formula; case; functional; remark; result
Ti(N(CH3)2)2Cl2 adsorbed on Al-terminated Al3Ti(110) precovered with 2.9 CH3CH(CH2)CH3 per nm²; periodic surface cell of 1.4 square nanometres; rev-vdW-DF2; "the layer rearranges into a higher form than its reference, and a lower one may exist; the search may have missed a lower arrangement of the layer"; "shortest bond from adsorbate Ti to surface Ti 2.77 Å; shortest bond from adsorbate Ti to surface Al 2.88 Å; shortest bond from adsorbate N to surface Al 1.96 Å; shortest bond from adsorbate Cl to surface Al 2.45 Å; longest Ti-N bond length within the adsorbate 2.26 Å; longest C-N bond length within the adsorbate 1.48 Å"
TiCl4 adsorbed on Al-terminated γ-TiAl(110) precovered with 3.7 CH3CH(CH2)CH3 per nm²; periodic surface cell of 1.37 square nanometres; rev-vdW-DF2; "the layer rearranges into a higher form than its reference, and a lower one may exist; may include a further rebuilding of the surface"; "shortest bond from adsorbate Ti to surface Ti 2.74 Å; shortest bond from adsorbate Ti to surface Al 2.92 Å; shortest bond from adsorbate Cl to surface Al 2.31 Å; longest Ti-Cl bond length within the adsorbate 2.44 Å"